Computed values

TiTa2Fe3 (space group P4/mmm), Cu substituting for Fe (14-fold site), 1 in 12 | GGA-PBEsol | unit-cell parameter a: 2.997 Å | lattice parameter c: 9.012 Å | avg. dopant–NN distance (14 neighbors): 2.777 Å | atomic volume change ΔΩ/Ω0: 0.614 %
hexagonal RuCo2Ni (space group #187) | r²SCAN | unit-cell parameter a: 2.564 Å | lattice parameter c: 8.169 Å | density: 9.916 g/cc | ⟨dNN⟩: 2.492 Å | minimum distance between any two atoms: 2.468 Å
cubic Mo3Zn2N (space group #213) | r²SCAN | unit-cell parameter a: 6.770 Å
Mg3PdGa2Al3 (space group P31m) | r²SCAN | unit-cell parameter a: 6.825 Å | lattice parameter c: 3.939 Å
orthorhombic CoNi2Cu3Al6 (space group #65), platinum substituting for nickel, substituted fraction x = 1/4 | GGA-PBEsol | unit-cell parameter a: 5.928 Å | b-axis length: 17.35 Å | lattice parameter c: 2.899 Å | avg. dopant–NN distance (8 neighbors): 2.576 Å | atomic volume change ΔΩ/Ω0: 1.968 %
LaPd6Bi (space group P4/mmm), Ni substituting for Pd (next to 4 La and 8 Pd), 1 in 24 | r²SCAN | unit-cell parameter a: 4.158 Å | lattice parameter c: 8.222 Å | avg. dopant–NN distance (12 neighbors): 2.923 Å | atomic volume change ΔΩ/Ω0: -0.663 %
chalcopyrite CuAlS2, arsenic substituting for copper, substituted fraction x = 1/10 | HSE06 | unit-cell parameter a: 5.382 Å | lattice parameter c: 10.52 Å | avg. dopant–NN distance (4 neighbors): 2.586 Å | atomic volume change ΔΩ/Ω0: 1.995 %
tetragonal K3NO3 (space group #108), sulfur substituting for oxygen (6-fold site), substituted fraction x = 1/12 | r²SCAN | unit-cell parameter a: 7.310 Å | lattice parameter c: 10.84 Å | avg. dopant–NN distance (6 neighbors): 2.981 Å | atomic volume change ΔΩ/Ω0: 8.942 %
trigonal Ge2Te3 (space group #162) | r²SCAN+rVV10 | unit-cell parameter a: 6.944 Å | lattice parameter c: 7.074 Å | density: 5.937 g/cc | ⟨dNN⟩: 2.617 Å | Ge–neighbour distance averaged over the 4 closest atoms: 2.735 Å
orthorhombic CaSn2O5 (space group #63) | HSE06 | unit-cell parameter a: 3.932 Å | b-axis length: 10.76 Å | lattice parameter c: 10.72 Å
hexagonal MgPd3Au3 (space group #176) | r²SCAN | unit-cell parameter a: 7.469 Å | lattice parameter c: 4.716 Å
Zr3Ir2NiZnAl2 (space group Cm), Ta substituting for Zr (site 1 of 2), 1 in 9 | r²SCAN | unit-cell parameter a: 7.160 Å | b-axis length: 12.23 Å | lattice parameter c: 3.397 Å | avg. dopant–NN distance (11 neighbors): 2.859 Å | atomic volume change ΔΩ/Ω0: -1.063 %
Ti2NiAs (space group P21/m) | r²SCAN | unit-cell parameter a: 4.994 Å | b-axis length: 3.564 Å | lattice parameter c: 7.087 Å | density: 6.418 g/cc | ⟨dNN⟩: 2.446 Å | angle between the a and c axes of the conventional cell: 109.8 deg
cubic Laves phase NbCr2, antimony substituting for niobium, substituted fraction x = 1/8 | r²SCAN | unit-cell parameter a: 6.910 Å | avg. dopant–NN distance (16 neighbors): 2.889 Å | atomic volume change ΔΩ/Ω0: -0.145 %
tetragonal Ba3IrO7 (space group #127) | r²SCAN | unit-cell parameter a: 7.833 Å | lattice parameter c: 5.662 Å | density: 6.847 g/cc | ⟨dNN⟩: 2.190 Å | minimum distance between any two atoms: 1.865 Å
Pt (space group Fm-3m), Ir substituting for Pt, 1 in 27 | r²SCAN | unit-cell parameter a: 3.937 Å | avg. dopant–NN distance (12 neighbors): 2.770 Å | atomic volume change ΔΩ/Ω0: -0.271 %